Task: estimate the HSE06 on r2SCAN geometries result for a Ga atom (bonded to 4 O; 3.67 Å from the defect) at an O vacancy (charge 0; the missing O was bonded to 2 In and 1 Ga; nearest metals In at 1.5 Å, Ga at 1.9 Å, Zn at 3.0 Å, In at 3.1 Å and Ga at 3.4 Å) in underdense amorphous InGaZnO₄ of density 4.75 g/cm³ (remark: such values missed their lab check; a learned potential made the glass; includes a lasting rearrangement of the glass).
Answer: quadrupole coupling C_Q of ⁷¹Ga -24.3 MHz